Simulation summary

- KNiCl3 (potassium nickel trichloride) (No. 221), element: Ni: r²SCAN+U+V (U and V by linear response) r2SCAN+U+V max. site moment 1.73 μB
- CsVCl3 (P63/mmc), element: V: r²SCAN+U+V (U and V by linear response) r2SCAN+U+V max. site moment 2.53 μB